* intermetallic MgCu$_5$ (C2/m), (100) face, t$_{film}$ = 15.5 Å: SG4 (remark: doubtful: it includes the strain energy of another functional's geometry) specific surface energy 1.84 J/m^2
* SrLaAuSTe$_2$ (Cmcm), Va$_{\mathrm{Au}}^{0}$ center, relative to the pure elements, supercell of 36 atoms: r2SCAN meta-GGA E$_{form}$ 0.46 eV
* hafnium selenide (HfSe$_4$) (P4/mcc): PET-OMAD-S (machine-learned potential) stiffness matrix element C44 25.07 GPa, max. Γ phonon freq. (computed cell) 226.8 cm⁻¹, Poisson's ratio (Hill) 0.169, longitudinal sound speed in the polycrystalline material 3.609 km/s, shear sound speed (polycrystalline) 2.277 km/s, Debye temperature Θ$_D$ from the average sound velocity 259.9 K
* SbSeCl (P6$_3$mc), 2D slab, 3-layer: SCAN (remark: doubtful) conduction band minimum below the vacuum level 6.69 eV
* intermetallic Co$_3$PdNi$_6$ (P2$_1$/m): HSE06 hybrid DFT DOS near E$_F$ (about ±0.4 eV) 0.350 states/eV per atom, spin polarization around the Fermi energy -37.67 %, max. atomic spin moment m$_s$ 2.170 Bohr magnetons
* K$_2$Po (Fm-3m), (111) face, t$_{film}$ = 4.8 Å: GGA-PBEsol ionization energy 3.43 eV
* Al$_4$NPAs$_2$ (Pmm2), Al$_{\mathrm{i}}^{0}$ center, 32-atom supercell: DFT-LDA DOS near E$_F$ (about ±0.4 eV) 0.133 states/eV per atom
* MgIn9Ga2 (P4/mmm), neutral In vacancy (site 3 of 4), 24-atom cell, from the pure elements: GGA-PBEsol E$_{form}$ 0.62 eV
* Bi$_2$InSe$_4$I (C2/m): SCAN+rVV10 calculated maximum bandgap in the neighbourhood of the Fermi energy 1.310 eV, calculated E$_{LUMO}$ − E$_{HOMO}$ 1.310 eV
* Y2CrMoCSi2 (Cm), (010) surface, 3.7 Å film: r2SCAN meta-GGA avg. NN distance r$_{NN}$ 2.170 Å, film thickness t from the outermost nuclear positions 2.135 Å, separation of the closest pair of atoms 1.857 Å
* wurtzite-stannite Cu$_2$HgGeS$_4$ (Pmn2$_1$), Sn$_{\mathrm{Ge}}$ center, 1 of 4 replaced: PET-OMAD-S (machine-learned potential) substitutional energy 0.11 eV
* tantalum iridium aluminum antimonide (Ta$_2$Ir$_2$AlSb) (I-42d): r2SCAN+D3(BJ)-ATM orientationally averaged effective hole mass (harmonic average) 0.536 m_0